Q: What does PBEsol ΔSCF on r2SCAN+rVV10 geometries give for a surface In atom (bonded to 5 O, and to N of the adsorbate; 1.0 Å below the adsorbate-free surface's top heavy atom; one of 2 alike) beside intact adsorbed Hf(NMe2)4 on bare bixbyite In2O3(111) (coverage 0.56 per nm²) (remark: its lab check passed, but had no case like this; its calibration, in a metal, may not carry over)?
A: The BE(In 3d5/2) relative to E$_{vac}$ of the surface prior to adsorption (single-line experimental calibration) is 449.32 eV.

Q: What does PBEsol ΔSCF on r2SCAN+rVV10 geometries give for a surface In atom (bonded to 3 As, and to N of the adsorbate; 0.4 Å below the adsorbate-free surface's top heavy atom) beside intact adsorbed SiMe2(NMe2)2 on clean In$_{0.5}$Ga$_{0.5}$As(110) surface (at a coverage of 0.69/nm²) (remark: its lab check passed, but had no case like this; the alloy is an ordered stand-in; its calibration, in a metal, may not carry over)?
A: The BE(In 3d5/2) relative to E$_{vac}$ of the surface prior to adsorption (single-line experimental calibration) is 449.00 eV.